Computed values

NbVMo [I4mm]
functional: r2SCAN meta-GGA
bare plasma frequency ω$_{pl}$: 6.40 eV
RMS Fermi velocity: 4.96 ×10⁵ m/s
ρ$_{0}$ × λ: 6.49 ×10⁻¹⁶ Ω m²
minimum plasma frequency: 5.29 eV
largest intraband plasma frequency: 6.89 eV
resistivity–mean free path product along the best axis: 5.65 ×10⁻¹⁶ Ω m²

Ca$_{2}$Mg$_{5}$As$_{3}$N$_{2}$ [I4/mmm]
functional: r2SCAN meta-GGA
bare plasma frequency ω$_{pl}$: 2.18 eV
RMS Fermi velocity: 3.15 ×10⁵ m/s
ρ$_{0}$ × λ: 34.0 ×10⁻¹⁶ Ω m²
minimum plasma frequency: 1.56 eV
largest intraband plasma frequency: 2.43 eV
resistivity–mean free path product along the best axis: 27.5 ×10⁻¹⁶ Ω m²

Sc$_{3}$Ni$_{4}$Zn$_{4}$ [Immm]
functional: r2SCAN meta-GGA
bare plasma frequency ω$_{pl}$: 3.68 eV
RMS Fermi velocity: 3.97 ×10⁵ m/s
ρ$_{0}$ × λ: 15.3 ×10⁻¹⁶ Ω m²
minimum plasma frequency: 2.95 eV
largest intraband plasma frequency: 4.75 eV
resistivity–mean free path product along the best axis: 9.25 ×10⁻¹⁶ Ω m²

Zr$_{4}$RhPd [P4/mcc]
functional: r2SCAN meta-GGA
bare plasma frequency ω$_{pl}$: 2.70 eV
RMS Fermi velocity: 2.14 ×10⁵ m/s
ρ$_{0}$ × λ: 16.4 ×10⁻¹⁶ Ω m²
minimum plasma frequency: 2.59 eV
largest intraband plasma frequency: 2.89 eV
resistivity–mean free path product along the best axis: 14.7 ×10⁻¹⁶ Ω m²

Sc$_{5}$NiAu$_{4}$ [P4/mmm]
functional: r2SCAN meta-GGA
bare plasma frequency ω$_{pl}$: 5.32 eV
RMS Fermi velocity: 5.84 ×10⁵ m/s
ρ$_{0}$ × λ: 10.5 ×10⁻¹⁶ Ω m²
minimum plasma frequency: 4.51 eV
largest intraband plasma frequency: 5.68 eV
resistivity–mean free path product along the best axis: 9.14 ×10⁻¹⁶ Ω m²

Sc$_{3}$MgPd$_{12}$ [P4/mmm]
functional: r2SCAN meta-GGA
bare plasma frequency ω$_{pl}$: 4.36 eV
RMS Fermi velocity: 3.93 ×10⁵ m/s
ρ$_{0}$ × λ: 12.1 ×10⁻¹⁶ Ω m²
minimum plasma frequency: 3.64 eV
largest intraband plasma frequency: 4.68 eV
resistivity–mean free path product along the best axis: 10.9 ×10⁻¹⁶ Ω m²

Ag2AuSn2 [P-1]
functional: r2SCAN meta-GGA
bare plasma frequency ω$_{pl}$: 6.29 eV
RMS Fermi velocity: 10.4 ×10⁵ m/s
ρ$_{0}$ × λ: 13.5 ×10⁻¹⁶ Ω m²
minimum plasma frequency: 5.36 eV
largest intraband plasma frequency: 6.81 eV
resistivity–mean free path product along the best axis: 11.5 ×10⁻¹⁶ Ω m²

UPd2Si2 [I4/mmm]
functional: r2SCAN meta-GGA
bare plasma frequency ω$_{pl}$: 2.93 eV
RMS Fermi velocity: 3.02 ×10⁵ m/s
ρ$_{0}$ × λ: 18.6 ×10⁻¹⁶ Ω m²
minimum plasma frequency: 2.88 eV
largest intraband plasma frequency: 3.04 eV
resistivity–mean free path product along the best axis: 17.5 ×10⁻¹⁶ Ω m²

TiMnFeGe [F-43m]
functional: r2SCAN meta-GGA
bare plasma frequency ω$_{pl}$: 3.09 eV
RMS Fermi velocity: 3.21 ×10⁵ m/s
ρ$_{0}$ × λ: 17.8 ×10⁻¹⁶ Ω m²
degree of spin polarization of the current: 28 %

Ta$_{4}$RhPt$_{3}$ [C2/m]
functional: r2SCAN meta-GGA
bare plasma frequency ω$_{pl}$: 6.26 eV
RMS Fermi velocity: 6.52 ×10⁵ m/s
ρ$_{0}$ × λ: 8.86 ×10⁻¹⁶ Ω m²
minimum plasma frequency: 5.80 eV
largest intraband plasma frequency: 6.65 eV
resistivity–mean free path product along the best axis: 7.74 ×10⁻¹⁶ Ω m²

CaCu$_{2}$Al$_{10}$ [Fmmm]
functional: r2SCAN meta-GGA
bare plasma frequency ω$_{pl}$: 6.39 eV
RMS Fermi velocity: 9.13 ×10⁵ m/s
ρ$_{0}$ × λ: 11.7 ×10⁻¹⁶ Ω m²
minimum plasma frequency: 4.81 eV
largest intraband plasma frequency: 7.98 eV
resistivity–mean free path product along the best axis: 7.95 ×10⁻¹⁶ Ω m²

Mg$_{7}$Ga$_{2}$ [P-31m]
functional: r2SCAN meta-GGA
bare plasma frequency ω$_{pl}$: 6.05 eV
RMS Fermi velocity: 9.03 ×10⁵ m/s
ρ$_{0}$ × λ: 13.0 ×10⁻¹⁶ Ω m²
minimum plasma frequency: 5.69 eV
largest intraband plasma frequency: 6.23 eV
resistivity–mean free path product along the best axis: 12.4 ×10⁻¹⁶ Ω m²

La$_{3}$Al$_{2}$Sn$_{2}$ [Immm]
functional: r2SCAN meta-GGA
bare plasma frequency ω$_{pl}$: 2.04 eV
RMS Fermi velocity: 3.40 ×10⁵ m/s
ρ$_{0}$ × λ: 44.4 ×10⁻¹⁶ Ω m²
minimum plasma frequency: 0.78 eV
largest intraband plasma frequency: 3.08 eV
resistivity–mean free path product along the best axis: 21.3 ×10⁻¹⁶ Ω m²

CaScAg$_{4}$ [Cmmm]
functional: r2SCAN meta-GGA
bare plasma frequency ω$_{pl}$: 4.47 eV
RMS Fermi velocity: 5.38 ×10⁵ m/s
ρ$_{0}$ × λ: 14.4 ×10⁻¹⁶ Ω m²
minimum plasma frequency: 4.26 eV
largest intraband plasma frequency: 4.81 eV
resistivity–mean free path product along the best axis: 13.0 ×10⁻¹⁶ Ω m²

Hf$_{2}$Ti$_{2}$C$_{3}$ [C2/m]
functional: r2SCAN meta-GGA
bare plasma frequency ω$_{pl}$: 3.56 eV
RMS Fermi velocity: 4.32 ×10⁵ m/s
ρ$_{0}$ × λ: 17.2 ×10⁻¹⁶ Ω m²
minimum plasma frequency: 2.26 eV
largest intraband plasma frequency: 4.55 eV
resistivity–mean free path product along the best axis: 11.1 ×10⁻¹⁶ Ω m²

CrAu$_{3}$ [I4/mmm]
functional: r2SCAN meta-GGA
bare plasma frequency ω$_{pl}$: 4.16 eV
RMS Fermi velocity: 7.79 ×10⁵ m/s
ρ$_{0}$ × λ: 23.3 ×10⁻¹⁶ Ω m²
minimum plasma frequency: 3.12 eV
largest intraband plasma frequency: 4.60 eV
resistivity–mean free path product along the best axis: 19.0 ×10⁻¹⁶ Ω m²